We ran r2SCAN on a nanosheet of beta-H2NiO2 (1L nanosheet) and found that its electron affinity is 0.96 eV.
We ran PBEsol on Ti7C3N4 (R3m) and found that its formation energy is -1.52 eV/atom.
We ran r2SCAN+D3(BJ)-ATM on Na4SeSO8 (F222) and found that its mean electron effective mass is 0.64 m_e.
When CsCl-type PdIn (110) (film thickness 6.9 Å) is calculated with SevenNet-l3i5 (machine-learned potential), the surface energy is 0.55 J/m2.